Simulation summary

Calculations on Ge<sub>3</sub>Sn<sub>3</sub>S<sub>2</sub>Se<sub>4</sub> [P-3m1] with PET-OMAD-S (machine-learned potential) yield a G<sub>VRH</sub> of 29.23 GPa, an E<sub>VRH</sub> of 75.13 GPa, a c<sub>11</sub> of 90.75 GPa, a c<sub>12</sub> of 30.30 GPa, a c<sub>13</sub> of 49.63 GPa and a c<sub>33</sub> of 86.77 GPa.
Calculations on MgCd<sub>3</sub>Te<sub>4</sub> [I-42m] with PBEsol yield a G<sub>VRH</sub> of 13.28 GPa, an E<sub>VRH</sub> of 35.87 GPa, a c<sub>11</sub> of 50.85 GPa, a c<sub>12</sub> of 34.73 GPa and a c<sub>13</sub> of 34.73 GPa.